orthorhombic Y2CuSe [Cmcm] by DFT-r2SCAN -> elastic stiffness C44 39.2 GPa, elastic stiffness C55 64.4 GPa, elastic stiffness C66 20.7 GPa